First-principles data

phonons at Γ and the response to a field (r2SCAN+rVV10) gives LiGa6Si in Cmc2_1 a relative permittivity εr (static, AMSET input) of 24.0 and an effective phonon energy for polar optical scattering of 16 meV. r2SCAN meta-GGA predicts that the (0001) face of Dy3O4F in R-3m has a surface energy per unit area of 0.5 J m⁻². r2SCAN meta-GGA predicts that Ac4AsS3 in Cmmm has a mass density of 7.56 g cm⁻³, an energy relative to competing phases of 1 meV/atom, an atomization energy per atom of 5.41 eV per atom and an electronic DOS g(EF) of 0.40 per eV per atom. r2SCAN meta-GGA predicts that MgAl2SiAs4 in I-42m has a theoretical Eg of 1.7 eV. r2SCAN meta-GGA predicts that the (10-17) face of Zr3Os4Al in R-3m has a work function φ of 3.8 eV. r2SCAN meta-GGA gives the (110) face of TaGeSi in I4mm a surface energy per unit area of 2.1 J m⁻². phonons alone in r2SCAN, at 300 K gives ScMgB4 in P6/mmm (spin-orbit: if heavy) a ρph(300 K) of 10.95 μΩ-cm and an electronic mean free path ℓ at T = 300 K from r²SCAN, with any spin–orbit coupling correction included of 16.2 nm. HSE06 hybrid DFT gives Ba2SrC4N2 in P2_1/c a theoretical lowest direct bandgap of 3.18 eV. GGA-PBEsol gives ScNbTe3 in R3m a net magnetic moment μ of 0.0 μB per atom. r2SCAN meta-GGA predicts that Cu2Mg2Hg3CdGa2Te10 in C2 has a bulk elastic modulus of 44 GPa. r2SCAN meta-GGA predicts that the (100) face of BeB2C2 in Pbcn has an ionization energy of 4.1 eV. phonons alone in r2SCAN, at 300 K predicts that Y2N in R-3m has an electronic mean free path ℓ at T = 300 K from r²SCAN, with any spin–orbit coupling correction included of 3.8 nm and a phonon-limited electrical resistivity at 300 K (r2SCAN, including any spin-orbit correction) of 45.53 μΩ-cm.